Computed values

HSE06 gives Sr on Hf's site next to W on Hf's site in monoclinic HfO2 [P21/c] (charge +1, spin 1/2, about C1 symmetry, nucleus: Hf with 7 O at 1.97 to 2.56 Å, 2.08 Å from the atom with the most spin) (remark: this charge is never the stable one; the isotropic part lacks core polarization) a hafnium-177 hyperfine interaction tensor eigenvalue closest to zero of -24.1 MHz, an intermediate-magnitude principal value of the ¹⁷⁷Hf hyperfine tensor of -25.8 MHz and a largest-magnitude principal value of the ¹⁷⁷Hf hyperfine tensor of -27.6 MHz.